Computed values

r2SCAN+rVV10 gives a C atom (in CH3; bonded to 3 H, and to Si of the surface) of reacted InMe3 (split into C2H6BrIn (with Br from the slab, with no bond to the surface) and CH3 (on Si)) on bromine-passivated Si(100)-2×1 surface with a single Br on every dimer atom (θ = 0.85 nm⁻²) (remark: other products may be lower) a bond length C-H of 1.09 Å, a bond length C-Si (to the surface) of 1.87 Å and a height above the adsorbate-free surface's top heavy atom of -0.2 Å. r²SCAN gives β-Ga2O3 (C2/m) with Pb on 8.33% of the Ga sites (3.2×10²¹ cm⁻³) (periodic array of neutral dopants, site beside 6 O, at the undoped r2SCAN lattice, site symmetry m, no spin-orbit coupling) (remark: not checked against measurements; its carriers are neither clearly free nor bound) a calculated mean energy of the minority-spin Pb s level in the gap (above the valence band edge) of 2.88 eV, a calculated bottom of the minority-spin Pb s level in the gap (above the valence band edge) of 2.19 eV, a calculated top of the minority-spin Pb s level in the gap (above the valence band edge) of 3.10 eV, a filling of the minority-spin Pb s level in the gap of 6 % and a share on Pb of the minority-spin Pb s level in the gap of 38 %. r²SCAN predicts that an O atom (bonded to 3 In and 1 Zn; 3.21 Å from the defect) at interstitial H (charge -1; as a hydroxyl; nearest metals Zn at 2.3 Å, In at 2.5 Å, Ga at 2.8 Å, In at 3.0 Å and Zn at 3.2 Å) in non-crystalline In–Ga–Zn oxide with [In]:[Ga]:[Zn] = 5:1:6 (remark: not checked against measurements; a learned potential made the glass; it may ionize in a larger cell; metals trap two of the electrons, and in HSE06 such forms are almost never as stable as charge +1; includes a lasting rearrangement of the glass; without the cell's charged background, about 0.2 eV higher per unit of positive charge; with the core hole its sign may differ) has an initial-state O 1s binding-energy shift (relative to its element's mean in the defect-free film) of 0.15 eV and an initial-state O 1s binding-energy shift (relative to the same atom without the defect) of -0.19 eV. PBE0-D3(BJ)//ωB97X-D3(BJ) gives the gas-phase reaction Ru(C2H5)Cp(CO)2 + Si(CH3)(OSiH3)3 → Ru(C2H5)(CH3)(CO)2 + Si(OSiH3)3(cyclo[CHCHCHCHCH]) (second reactant: a molecular model of a methyl; surface modeled: a low-k organosilicate) (remark: not checked against measurements; another of the model's groups binds in the highest saddle, which may lie too low; part of the path wasn't followed, so the barrier may be higher) an activation enthalpy at 298 K (from separated reactants, singlet path) of 253.1 kJ/mol. r²SCAN predicts that an O vacancy decorated with 2 H atoms in the interfacial region of Al₂O₃ on GaN(0001) (depth 0.8 Å in a-Al₂O₃ from interface 1 with the Ga face (0001) of GaN) (remark: one site in one model; a lower structure may be missing; the passivant doesn't stay bonded at the defect; a nearby site is lower; a lower state of another sort isn't counted; includes a wider rearrangement of the stack; not checked against measurements) has a binding energy (positive if bound) relative to 2 separate atoms of interstitial H 5.1 Å into the amorphous Al2O3 (Fermi level at the VBM of GaN) of -3.41 eV. HSE predicts that Ti on Hf's site next to a vacancy of O in monoclinic HfO2 in P21/c (on the O site with 3 Hf neighbours at a mean 2.08 Å, net spin 2 μB at charge 0 and 1 μB at charge -1, in a metastable form at charge -1) (remark: such values missed their lab check) has a relaxation energy (charge 0, from the geometry of charge -1) of 1.05 eV, a Huang Rhys factor (charge 0, from the geometry of charge -1) of 34, an effective phonon energy (charge 0, along the 0/-1 configuration coordinate) of 25 meV, a relaxation energy (charge -1, from the geometry of charge 0) of 0.91 eV, a Huang Rhys factor (charge -1, from the geometry of charge 0) of 30 and an effective phonon energy (charge -1, along the 0/-1 configuration coordinate) of 23 meV. r2SCAN+rVV10 + harmonic transition-state theory on rescaled r2SCAN geometries and vibrations gives F migration by the interstitial mechanism in VN in P-6m2 (on the way F takes a site of N and pushes that atom out, in the fastest direction, nearly isotropic, under 1 bar of F2, as if the solution stayed dilute and no compound formed) (remark: not checked against measurements; a lower path may have been missed) a log10 of the permeability in atoms/(m s) (100 °C) of -63.0, a log10 of the permeability in atoms/(m s) (400 °C) of -26.8 and a log10 of the permeability in atoms/(m s) (800 °C) of -10.0. HISS + one-dimensional multiphonon theory with HSE06 coupling gives Va_As–B_Ga in zinc-blende AsGa (net magnetization 1 μB (q = 0), 0 μB (q = -1), metastable geometry for q = 0) (remark: the same atoms are lower as another defect; a lower electronic state was found; the pair isn't bound at some charges; one vibration describes it poorly; such values missed their lab check badly, and real capture can be far faster) a direct multiphonon capture cross-section at 300 K (electron capture at charge 0) of 6.8e-14 cm².